With HSE06+BSE, we obtain for ZrO<sub>2</sub> in #62 a BSE refractive index at 589 nm of 2.265. Experiment gives ZrO2 (cubic, Fm-3m) a refractive index of 2.1107 (at 1529.58 nm, 298 K, yttria-stabilised cubic zirconia).